Computed values

One impact of a neutral 25 eV Ar atom on partially F-substituted H–Si(111), one H per top Si atom before 5.2 H→F exchanges per nm² (normal incidence, aimed 0.1 Å from the highest Si atom, on a line passing 0.10 Å from an H 1.5 Å above the top and 0.10 Å from an Si at the top, slab at 0 K, depths below the host's highest atom, negative above it) was studied in r2SCAN molecular dynamics (remark: one trajectory, not a mean), where its E_kin,slab(t = 1.2 fs) equals 0.00 eV, its E_kin,slab(t = 7.1 fs) equals 0.00 eV, its E_kin,slab(t = 13 fs) equals 0.04 eV, its E_kin,slab(t = 19 fs) equals 0.49 eV, its E_kin,slab(t = 22.2 fs) equals 2.46 eV and its E_kin,slab(t = 26.6 fs) equals 9.54 eV.